- cubic Fe$_7$Rh in Im-3m, (110) surface: r²SCAN surface formation energy 2.4 J/m^2
- Mg2ZnSe2S in Cmc21: Boltzmann equation in r²SCAN relative coherence contribution to the lattice thermal conductivity at 300 K (BTE, r2SCAN) 1.28 %, ratio of largest to smallest principal lattice thermal conductivity at 300 K from the phonon Boltzmann equation at the r²SCAN level 1.13, lattice thermal conductivity along the least conductive direction at 300 K (r2SCAN) 9.80 W m-1 K-1, r2SCAN BTE mode-averaged phonon linewidth normalized by frequency at 300 K 1.10 %, direction-averaged lattice contribution to the thermal conductivity at 300 K from Boltzmann transport theory at the r2SCAN level 10.56 W m-1 K-1
- tetragonal SrPd$_2$Ga$_2$ in P4/nmm, (112) surface: r²SCAN electron work function 3.5 eV
- orthorhombic ZnSiN$_2$ in Pna2$_1$: HSE06 calculated E$_g$^dir 5.16 eV